Q: What does r²SCAN+U+rVV10 give for the sodium iron chloride NaFe₂Cl₆ in C2?
A: The energy above the convex hull is 71 meV/atom and the density ρ is 2.47 g/cm3.

Task: estimate the DFT-HSE06 result for LiHfCO₇P in Pmn2₁.
Answer: calculated Eg^dir 7.04 eV, calculated SOC-corrected band gap 7.00 eV and calculated min. direct gap (incl. SOC) 7.00 eV

Task: estimate the DFT-r2SCAN result for the hafnium vanadium germanide Hf₂VGe₂ in P4/mbm.
Answer: ωp 1.84 eV, root mean square (RMS) electron velocity on the Fermi surface 2.16 ×10⁵ m/s, λ × ρ0 35.9 ×10⁻¹⁶ Ω m², smallest intraband plasma frequency 1.69 eV, Drude plasma energy (maximum over directions) 1.91 eV and product of resistivity and electron mean free path along the most favourable axis 34.4 ×10⁻¹⁶ Ω m²

Task: estimate the DFT-r2SCAN result for CsK2ZnH5 in I4/mcm.
Answer: E_form -0.31 eV per atom

Q: What does DFT-r2SCAN give for Sc3ZnC4 in Immm?
A: The elastic modulus c44 is 91.9 GPa, the elastic modulus c55 is 109 GPa and the elastic modulus c66 is 132 GPa.

Q: What does DFT-r2SCAN give for CsPtS₂O₈ in P1̄?
A: The TCW is -11 K.

Task: estimate the DFT-r2SCAN result for the La-Y-Ir compound La₂YIr₉ in R3̄m.
Answer: interband contribution to ε2 at 3 eV 18 and interband contribution to ε2 at 5 eV 9.6

Q: What does DFT-HSE06 give for FeMg₃Si₂O₈ in Pmc2₁?
A: The maximum absolute local magnetic moment on Fe (atomic-sphere integration) is 3.47 Bohr magnetons.